Computed values

GGA-PBEsol run on Ta [Im-3m], interstitial B at the 1/2⟨111⟩ 71° mixed dislocation, Burgers vector 1/2⟨111⟩, line along ⟨111⟩, glide plane (110), one defect per 8.5 Å of line finished: distance from B to its nearest atom (in the bulk) = 2.09 Å, Löwdin charge of B (in the bulk) = -0.80 e